crystal & symmetry & system & functional & remark & result \\
\hline
barium palladium sulfide (BaPdS$_{2}$) & Cmcm, orthorhombic & (001) plane strained biaxially by -3%, remaining dimensions unchanged & LDA & - & electron effective mass 0.53 m0 \\
LaSeH & P-6m2 & on the lattice of LuSeH & BEEF-vdW & - & absorption edge at α = 10 μm⁻¹ 3.013 eV; R at 589 nm 28.59 %; real part of the complex refractive index at 589 nm 3.298; k at 589 nm 0.004; real part of the complex refractive index at 193 nm 2.932; k at 193 nm 1.547 \\
MnNiSn4 & P4/mmm & - & PET-OMat-S (machine-learned potential) & not the ground state & bulk modulus 47 GPa \\
ScSbS & P4/nmm & - & AM05 & - & DOS near E$_{F}$ (about ±0.2 eV) 0.115 states/eV per atom \\